First-principles data

Formula; Symmetry; Case; Theory; Remark; Total magnetic moment per atom [μB per atom]
L12 Fe3Ge(111) slab; -; 6.2 Å film; PBEsol; -; 1.66
Mn2NiZn; P4/mmm; (110) surface, 6.1 Å film; PBEsol; -; 2.01
wolframite NiWO4(001) slab; -; 7.3 Å film; PBEsol+U; not the ground state; 0.33
MoFe2B4; -; (001) thin film, about 12 Å thick, with Os for the outermost Fe; PBEsol; -; 0.08